DFT results

Crystal; Symmetry; Case; Functional; Remark; Enthalpy relative to the P4/nmm structure [meV/atom]
ZrNi; P4/mmm; at 7.5 GPa; PBE; doubtful: it includes the strain energy of another functional's geometry; -106.3